crystal; system; functional; remark; segregation energy from its most stable site in bulk Ru (negative if bound) [eV]
interstitial O at the asymmetric 70° grain boundary (10 -6 -4 1)/(8 -6 -2 -9) in hcp Ru; site ranked 115 of 137 from the most stable by a learned potential, 0.99 solute atoms per nm²; DFT (PBEsol); not checked against measurements; -0.29